formula  symmetry  case  experiment  theory  remark  result
LaLu5Sc2O12  Cm  -  -  DFT (PBEsol)  doubtful  electron band mass 3.01 m_0
SnHfSi2O8  I-4m2, #119  -  -  DFT (PBEsol)  -  longitudinal wave speed c_L in a polycrystal 7.506 km/s; S-wave velocity of the polycrystalline material 4.009 km/s; Debye temperature derived from elastic moduli 604.6 K
ordered PtPdSe3Te0.5S0.5  P1, #1  -  -  DFT-LDA  doubtful: it includes the strain energy of another functional's geometry  ΔE_mix vs. P21 PtPdSe3S and P21 PtPdSe3Te 12.24 meV per atom
Sc2InGaO6  P-3m1  neutral Ga-on-Sc antisite, 30-atom cell  -  DFT (PBEsol)  -  theoretical largest E_g near the Fermi energy 2.088 eV; theoretical HOMO-LUMO gap 2.088 eV
InOCl  Pmmn, #59  two-dimensional crystal, layer count 2  -  PBE+D3  -  electron band mass 0.34 m_0
(11-20) Al2Ga3NP4 surface  R3m, #160  film thickness 5.6 Å  -  PET-OMat-S (machine-learned potential)  -  E_surf 0.73 J/m²
MgHg2S2Se  P3m1  (11-20) surface, 8.4 Å film  -  r2SCAN+D4  -  IP 5.97 eV
SiSSe  P3m1, #156  two-dimensional crystal, layer count 3  -  PBEsol+D3(BJ)  doubtful  E_vac − E_CBM 5.84 eV
(1 0 0) ZrCo2Si2 surface  I4/mmm, #139  film thickness 9.3 Å  -  DFT (PBEsol)  -  E_surf 2.89 J/m²
(1 1 0) InSc2N3 surface  I4/mmm, #139  film thickness 6.9 Å  -  DFT (PBE)  -  E_vac − E_CBM 2.92 eV
Ir  -  (001)-cut slab, t ≈ 10 Å, outermost Ir atoms replaced with Co  -  vdW-DF  -  magnetization M 0.81 μB per atom
ordered Mo0.25W0.75O3  Im-3m, #229  -  -  RPBE  doubtful  hole effective mass (harmonic mean over directions) 1.954 m_0
(11-20) PtSrAs surface  P63/mmc, #194  film thickness 6.5 Å  -  DFT (PBE)  -  average nearest-neighbor distance 2.693 Å; slab thickness between the outermost nuclei 4.472 Å; smallest interatomic separation 2.405 Å
Ag13Mg3  P4mm, #99  silver-site cadmium (Cd_Ag) (site 8 of 9), 1/26 substitution  -  DFT (PBE)  doubtful  N(E) within ~0.4 eV of E_F 0.229 states/eV per atom
MoPBr  R3m  sheet, 1 layer  -  DFT-LDA  doubtful  E_vac − E_CBM 3.49 eV
GaNi3Mg2  R-3m, #166  neutral gallium antisite on the nickel site (Ga_Ni), relative to the pure elements, supercell of 24 atoms  -  DFT (PBEsol)  -  ΔE_f -0.07 eV
ordered Ge1.5Si1.5N4  P31c, #159  -  -  SevenNet-l3i5 (machine-learned potential)  -  formation enthalpy -0.60 eV/atom
YSc2AlN4  C2/m  (010) surface, 8.0 Å film  -  HSE06 hybrid DFT  -  theoretical minimum direct band gap 1.795 eV
(1 1 0) zinc-blende BP surface  F-43m, #216  film thickness 20.8 Å  -  PET-OMAD-S+D3(BJ) (machine-learned potential)  -  E_surf 2.71 J/m²
Ru2CoNiAl4  R-3m  -  -  DFT (PBEsol)  -  a 4.118 Å; length of lattice vector c 20.16 Å
PdPtCo2  Pmmm, #47  -  -  DFT (PBE)  -  ν_VRH 0.291; longitudinal wave speed c_L in a polycrystal 4.979 km/s; S-wave velocity of the polycrystalline material 2.701 km/s; Debye temperature derived from elastic moduli 377.8 K
ordered CaBe2As1.5P0.5  Cm, #8  -  -  DFT (PBE)  -  theoretical band gap E_g 0.62 eV
GeSb2Se4  -  sheet  -  rev-vdW-DF2  doubtful  IP 5.01 eV
ordered Mo0.5W0.5O3  P4mm, #99  molybdenum-site vanadium, 1/4 substitution  -  LAK  -  theoretical largest E_g near the Fermi energy 0.688 eV; theoretical HOMO-LUMO gap 0.000 eV
Sr2BaNa3P3  Amm2, #38  -  -  DFT (PBE)  -  hole effective mass (harmonic mean over directions) 0.319 m_0; ΔE_mix vs. P-62m NaSrP and P-62m NaBaP 3.538 meV per atom
(11-20) TaScC2 surface  R-3m, #166  film thickness 7.9 Å  -  r2SCAN+SOC  -  N(E) within ~0.2 eV of E_F 0.290 states/eV per atom
(0 0 1) CrGeTe2 surface  Pnnm, #58  film thickness 6.1 Å  -  DFT (PBE)  -  E_surf 0.46 J/m²
(1 1 0) cubic AlP surface  -  film thickness 7.8 Å  -  WC  doubtful: it includes the strain energy of another functional's geometry  E_surf 0.97 J/m²
KF  Fm-3m  (110) surface, 9.4 Å film  -  DFT (PBEsol)  -  average nearest-neighbor distance 2.574 Å; slab thickness between the outermost nuclei 7.344 Å; smallest interatomic separation 2.551 Å
(11-20) CSi3 surface  R3m, #160  film thickness 10.0 Å  -  WC  doubtful: it includes the strain energy of another functional's geometry  E_surf 1.01 J/m²
Pt2Si  Pnma  -  Pt2Si (I4/mmm): formation enthalpy -213 kJ/mol (298 K)  WC  -  formation enthalpy -0.63 eV/atom
(10-10) wurtzite InP surface  P63mc, #186  film thickness 3.6 Å  InP (F-43m): surface energy 0.86 J/m² ((110) face, fracture surface energy)  DFT (PBE)  -  E_surf 0.41 J/m²